First-principles data

PET-OMAD-S (machine-learned potential) predicts that Ti₂InN (P6₃/mmc, No. 194) (uniaxial strain ∥ [0001]: +3%) has an E(ε) − E(0) of 6.702 meV/atom and a uniaxial tensile stress (negative in compression) of 5.275 GPa.
DFT-r2SCAN predicts that Pb₂FeTaO₆ (Fm3̄m, No. 225) (NSP calculation) has a volume per atom of 12.0 A^3/atom.
GFN1-xTB (tight binding) gives Si₄Ge₃C (P4̄3m, No. 215) a shear modulus (VRH average) of 46.67 GPa, a Young's modulus (Voigt–Reuss–Hill average) of 121.1 GPa, a single-crystal elastic constant C11 of 144.1 GPa, a single-crystal elastic constant C12 of 77.21 GPa and a single-crystal elastic constant C44 of 58.33 GPa.
DFT-PBEsol gives CdZnSeTe (R3m, No. 160) (uniaxial strain ∥ [11̄00]: +1%) a unit cell dimension a of 4.328 Å, a length of lattice vector c of 20.98 Å, a density of 5.667 g/cc, an avg. NN distance r_NN of 2.538 Å, a shortest Cd nearest-neighbour distance of 2.643 Å and a maximum distance from Cd to its first-shell neighbors of 2.804 Å.